Simulation summary

Crystal	Space group	System	Theory	Remark	M_tot per cell [μ_B]	Largest atomic spin magnetic moment [μ_B]
chalcopyrite AgGaSe2	I-42d	Sb substituting for Se, 25% Sb	PBE+D3(BJ)	doubtful	0.497	0.101